Q: What does r2SCAN meta-GGA give for Dion–Jacobson layered perovskite Ta<sub>3</sub>Ca<sub>2</sub>RbO<sub>10</sub>?
A: The absolute value of the nuclear quadrupole coupling constant of calcium is 1.07 MHz and the highest Ca NQR frequency is 0.229 MHz.

Q: What does r2SCAN meta-GGA give for cubic Zn<sub>6</sub>RhMn (Fm-3m, #225) (remark: metallic, and in good metals electrons carry most of the heat)?
A: The bulk-to-shear modulus ratio is 2.36, the longitudinal sound velocity v<sub>L</sub> is 4.78 km s⁻¹, the shear wave velocity is 2.49 km s⁻¹, the Debye sound velocity v<sub>D</sub> is 2.78 km s⁻¹, the characteristic Debye temperature Θ is 347 K and the amorphous limit of the lattice thermal conductivity is 0.95 W/mK.

Task: estimate the r2SCAN meta-GGA result for monoclinic GaRhY<sub>2</sub> (P2<sub>1</sub>/m, #11).
Answer: rigidity modulus 16.4 GPa, Young's modulus of elasticity 46.0 GPa, Poisson's ratio 0.40, ρ<sub>calc</sub> 6.46 g/cm^3, bulk modulus 77.8 GPa and universal elastic anisotropy index 1.8

Q: What does r2SCAN meta-GGA give for monoclinic Ti<sub>5</sub>CrN<sub>6</sub> (C2/m, #12)?
A: The atomic volume is 9.4 Å³ per atom.